DFT results

[PBEsol+D3] LaH₂Cl in No. 166, nanosheet, 2-layer: VBM depth below vacuum = 5.88 eV